DFT results

According to r²SCAN, a dilute Mn solute in Ta3Si (P42/n) has an E_sol(Mn_Si) of 0.79 eV, a solution energy of Mn on the Si site at saturation of 1.06 eV, a Mn_Si defect relaxation volume ΔV_rel of -0.2 Å^3 and an Eb(Mn_Si–vacancy) of 0.27 eV.